{"formula": "Sc2RhZn", "sg": "P4/mmm", "xc": "HSE06", "remark": "doubtful", "mean Fermi velocity ⟨vF⟩ [10⁵ m/s]": 5.056}
{"formula": "intermetallic Mg₂In", "sg": "#139", "xc": "rev-vdW-DF2", "mean Fermi velocity ⟨vF⟩ [10⁵ m/s]": 11.22}
{"formula": "HfNbC2", "sg": "R-3m", "case": "+1% biaxial strain in the (11-20) plane", "xc": "rSCAN", "mean Fermi velocity ⟨vF⟩ [10⁵ m/s]": 6.430}
{"formula": "manganese aluminum germanide (Mn₂AlGe)", "sg": "#107", "case": "+2% uniaxial strain along [110]", "xc": "r2SCAN+rVV10", "mean Fermi velocity ⟨vF⟩ [10⁵ m/s]": 2.061, "strain-induced change in total energy [meV per atom]": 4.263, "stress along the uniaxial loading direction (positive for tension) [GPa]": 5.182}
{"formula": "intermetallic AgCuAl₂", "sg": "#160", "xc": "OFR2", "remark": "doubtful", "mean Fermi velocity ⟨vF⟩ [10⁵ m/s]": 7.546}
{"formula": "zirconium monosulfide (ZrS)", "sg": "#129", "case": "+0.8% biaxial strain in the (110) plane", "xc": "HSE06", "remark": "doubtful", "mean Fermi velocity ⟨vF⟩ [10⁵ m/s]": 5.068}
{"formula": "intermetallic PdCd", "sg": "#221", "case": "on the lattice of PdIn", "xc": "r2SCAN", "remark": "doubtful", "mean Fermi velocity ⟨vF⟩ [10⁵ m/s]": 8.220}
{"formula": "α-tantalum hemicarbide", "sg": "#164", "case": "+1.6% biaxial strain in the (11-20) plane, other dimensions held", "xc": "r2SCAN+SOC", "remark": "doubtful", "mean Fermi velocity ⟨vF⟩ [10⁵ m/s]": 3.656}
{"formula": "intermetallic AuPd₂In", "sg": "#139", "xc": "mBEEF", "remark": "doubtful", "mean Fermi velocity ⟨vF⟩ [10⁵ m/s]": 10.20}
{"formula": "TaZr2", "sg": "I4/mmm", "xc": "r2SCAN", "remark": "doubtful", "mean Fermi velocity ⟨vF⟩ [10⁵ m/s]": 2.717}
{"formula": "Sc2InTe", "sg": "R3m", "xc": "mBEEF", "remark": "doubtful", "mean Fermi velocity ⟨vF⟩ [10⁵ m/s]": 2.820}
{"formula": "Sc2RuNi", "sg": "P4/mmm", "xc": "AM05", "remark": "doubtful", "mean Fermi velocity ⟨vF⟩ [10⁵ m/s]": 3.838}
{"formula": "tin arsenide (SnAs₃)", "sg": "#25", "xc": "vdW-DF3-opt2", "remark": "doubtful", "mean Fermi velocity ⟨vF⟩ [10⁵ m/s]": 5.581}
{"formula": "L10 AuCu", "xc": "GW (G₀W₀@PBE)", "remark": "doubtful", "mean Fermi velocity ⟨vF⟩ [10⁵ m/s]": 10.36}
{"formula": "intermetallic ZnRh₂Pt", "sg": "#139", "xc": "OFR2", "mean Fermi velocity ⟨vF⟩ [10⁵ m/s]": 1.919}
{"formula": "intermetallic LiCu₃", "sg": "#221", "xc": "r2SCAN", "remark": "doubtful", "mean Fermi velocity ⟨vF⟩ [10⁵ m/s]": 7.787}
{"formula": "titanium monosilicide (TiSi)", "sg": "#123", "case": "on the lattice of TiAl", "xc": "MS2", "mean Fermi velocity ⟨vF⟩ [10⁵ m/s]": 4.573}
{"formula": "intermetallic VAgGa₂", "sg": "#123", "xc": "HISS+SOC", "remark": "doubtful", "mean Fermi velocity ⟨vF⟩ [10⁵ m/s]": 4.352}
{"formula": "L12 AgPd₃", "case": "-1.5% biaxial strain in the (001) plane", "xc": "LAK", "remark": "doubtful", "mean Fermi velocity ⟨vF⟩ [10⁵ m/s]": 3.137}
{"formula": "intermetallic Ir₂InGa", "sg": "#123", "xc": "LDA (VWN)", "remark": "doubtful", "mean Fermi velocity ⟨vF⟩ [10⁵ m/s]": 7.645}
{"formula": "LiAu2Sn", "sg": "Fm-3m", "xc": "HISS+SOC", "remark": "doubtful", "mean Fermi velocity ⟨vF⟩ [10⁵ m/s]": 14.12}
{"formula": "intermetallic InSn", "sg": "#123", "xc": "WC", "remark": "doubtful", "mean Fermi velocity ⟨vF⟩ [10⁵ m/s]": 11.28}
{"formula": "intermetallic La₂CoSn", "sg": "#160", "xc": "LDA", "mean Fermi velocity ⟨vF⟩ [10⁵ m/s]": 2.257}
{"formula": "NbTaAl2", "sg": "Cmmm", "xc": "PBEsol", "remark": "doubtful", "mean Fermi velocity ⟨vF⟩ [10⁵ m/s]": 4.680}
{"formula": "Cu2In", "sg": "R3m", "case": "on the lattice of Ag2In", "xc": "PBEsol", "remark": "doubtful", "mean Fermi velocity ⟨vF⟩ [10⁵ m/s]": 8.987}
{"formula": "Mg2ZrIn", "sg": "P4/mmm", "xc": "revTPSS", "remark": "doubtful", "mean Fermi velocity ⟨vF⟩ [10⁵ m/s]": 4.153}
{"formula": "YAu2In", "sg": "Fm-3m", "case": "on the lattice of ZrAu2In", "xc": "HSE06", "remark": "doubtful", "mean Fermi velocity ⟨vF⟩ [10⁵ m/s]": 9.936}
{"formula": "intermetallic SrPb₂Bi", "sg": "#123", "case": "+0.8% biaxial strain in the (110) plane", "xc": "HSE06", "mean Fermi velocity ⟨vF⟩ [10⁵ m/s]": 6.869, "strain-induced change in total energy [meV per atom]": 0.559, "mean in-plane normal stress in the tension-positive convention [GPa]": 0.513}
{"formula": "intermetallic Zn₃Al", "sg": "#12", "case": "+2% biaxial strain in the (010) plane", "xc": "HSE06", "remark": "doubtful", "mean Fermi velocity ⟨vF⟩ [10⁵ m/s]": 14.08}
{"formula": "intermetallic Hf₂RhNi", "sg": "#123", "xc": "HSE06", "remark": "doubtful", "mean Fermi velocity ⟨vF⟩ [10⁵ m/s]": 4.633}
{"formula": "intermetallic ZrMo", "sg": "#129", "xc": "HSE03", "remark": "doubtful", "mean Fermi velocity ⟨vF⟩ [10⁵ m/s]": 4.098}
{"formula": "GeMoO₂", "sg": "#166", "case": "-3% uniaxial strain along [11-20], other dimensions held", "xc": "HSE06", "mean Fermi velocity ⟨vF⟩ [10⁵ m/s]": 7.198, "stress along the uniaxial loading direction (positive for tension) [GPa]": -9.450}